compound	symmetry	system	theory	remark	ionization energy [eV]
ScAsSe	Pnma	(001) surface, ending in Sc over Se, from the bulk band edges	DFT (r2SCAN)	-	5.1
half-Heusler ScRhTe(111)	-	outermost layer a half-occupied layer of Te, subsurface Rh, from the bulk band edges	hybrid DFT (HSE06)	-	5.0
cesium dinitramide(010)	#29	outermost layer O, subsurface O and O, from the bulk band edges	DFT (r2SCAN)	-	7.1
C2H7FeO8P(010)	#14	outermost layer H, subsurface O, from the bulk band edges	r2SCAN+U+rVV10	-	5.1
Mn1 S2 Zn1(11-20)	#156	outermost layer Mn1 S2 Zn1, subsurface Mn1 S2 Zn1, from the bulk band edges	DFT (r2SCAN)	-	5.9
Ba3 O9 Sc4(0001)	#148	outermost layer Sc, subsurface 3 O, from the bulk band edges	DFT (r2SCAN)	-	2.4
calcium cyanamide(100)	#62	outermost layer N, subsurface Ca, from the bulk band edges	DFT (r2SCAN)	-	5.2
K2 Nd1 P2 S7(10-3)	#14	outermost layer a half-occupied layer of S, subsurface a half-occupied layer of K4S8, a half-occupied layer of S and P, from the bulk band edges	r2SCAN+rVV10	4f levels left out	5.7
Al1 Ga3 O6(011)	#2	outermost layer Ga, subsurface O, from the bulk band edges	hybrid DFT (HSE06)	-	9.1
B6 Ba2 Mg1 O12(0001)	#148	outermost layer Ba, subsurface B3O6, from the bulk band edges	DFT (r2SCAN)	-	5.5
Ba1 Mg1 Na2 O8 P2(0001)	#147	outermost layer a half-occupied layer of Ba, subsurface O, from the bulk band edges	DFT (r2SCAN)	-	5.5
Cr2 O6 Sn1 Zn1(01-15)	#146	outermost layer O, subsurface O and CrSn, from the bulk band edges	r2SCAN+U	-	6.4
As12 Sn3 Sr14(10-11)	#146	outermost layer Sr, subsurface As, from the bulk band edges	hybrid DFT (HSE06)	-	4.0
Cd1 Se1 Te4 Zn4(010)	#44	outermost layer Te, subsurface Zn and CdSe, from the bulk band edges	hybrid DFT (HSE06)	-	5.7
Cd2 S3 Zn1(100)	#44	outermost layer Cd2 S3 Zn1, subsurface Cd2 S3 Zn1, from the bulk band edges	hybrid DFT (HSE06)	-	6.6
Al2O3	Pbcn	(100) surface, ending in O over Al, from the bulk band edges	DFT (r2SCAN)	-	7.1
Ge1 H2 K3 N1 O3(001)	#2	outermost layer K, subsurface K and O, from the bulk band edges	hybrid DFT (HSE06)	-	3.9
C6H10Cu2N20(010)	#14	outermost layer H, subsurface NH2, from the bulk band edges	r2SCAN+rVV10	-	5.4
tin(IV) fluoride(001)	#139	outermost layer a half-occupied layer of F, subsurface SnF2, from the bulk band edges	hybrid DFT (HSE06)	-	12.6
Ba2 In1 La1 Se4(111)	#10	outermost layer Se, subsurface Ba2LaInSe2, from the bulk band edges	hybrid DFT (HSE06)	-	3.4
Al10 Mg1 O16(11-20)	#160	outermost layer a half-occupied layer of Al4O8, subsurface MgAl6O8, from the bulk band edges	DFT (r2SCAN)	-	7.0
Mg4 O5 V1(110)	#87	outermost layer a half-occupied layer of VO, subsurface MgO, from the bulk band edges	r2SCAN+U	-	2.6
Al3 As4 In1(100)	#215	outermost layer In (out of InAl), subsurface 2 As, from the bulk band edges	hybrid DFT (HSE06)	-	5.0
Cl18 K2 Nb6 Sr1(0001)	#148	outermost layer a half-occupied layer of Sr, subsurface KCl3, from the bulk band edges	hybrid DFT (HSE06)	-	5.2
Ag1 F11 Pd1 Zr2(11-1)	#12	outermost layer F, subsurface AgF and F, from the bulk band edges	DFT (r2SCAN)	-	6.2
rhombohedral sodium hexafluoroarsenate(0001)	#148	outermost layer a half-occupied layer of Na, subsurface 3 F, from the bulk band edges	DFT (r2SCAN)	-	10.5
Mg3Nb2O8	C2/m	(20-1) surface, ending in O over Nb, from the bulk band edges	DFT (r2SCAN)	-	9.1
ilmenite-type ZnSiO3	R-3	(10-11) surface, ending in O over Si, from the bulk band edges	hybrid DFT (HSE06)	-	9.4
Cr3 Ga1 Hf1 Se8(01-12)	#160	outermost layer 3 Se, subsurface Cr2Se, from the bulk band edges	DFT (r2SCAN)	-	5.9
Cu2 Lu2 O5(100)	#33	outermost layer a half-occupied layer of O, subsurface Cu, Lu, a half-occupied layer of O, O, 2 O, Lu, Cu, Cu, Lu, 2 O, O, 2 O, Lu, Cu, Cu, Lu, 2 O, O, 2 O, Lu, Cu, Cu, Lu, 2 O and O, from the bulk band edges	DFT (r2SCAN)	-	5.8
DyP5	P21/m	(010) surface, ending in half a plane of DyP over P, from the bulk band edges	hybrid DFT (HSE06)	4f levels left out	5.1
pekovite (SrSi2B2O8)	-	(101)-oriented surface, outermost layer a half-occupied layer of O, subsurface Sr, from the bulk band edges	hybrid DFT (HSE06)	-	7.8